{"compound": "(001)-oriented monoclinic Ca2SiO4 surface", "space_group": "C2/c, monoclinic", "system": "14.9 Å film", "method": "r2SCAN+rVV10", "ionization potential [eV]": 6.79}
{"compound": "monoclinic VSrSbO6", "space_group": "Cm, monoclinic", "method": "GGA-PBEsol", "remark": "doubtful", "harmonic average of the effective mass of holes over crystal directions [m₀]": 2.313}
{"compound": "cubic ReRb2Cl6", "space_group": "Fm-3m, cubic", "method": "HSE", "remark": "not the ground state", "unit-cell parameter a [Å]": 10.21, "mass density [g/cm^3]": 3.557, "avg. NN distance rNN [Å]": 2.639, "shortest interatomic distance [Å]": 2.360, "experiment": "a = 9.97 Å (K2PtCl6 type)"}
{"compound": "triclinic MnAs2F12", "space_group": "P-1, triclinic", "method": "r2SCAN+rVV10", "total magnetic moment per atom [μB per atom]": 0.33}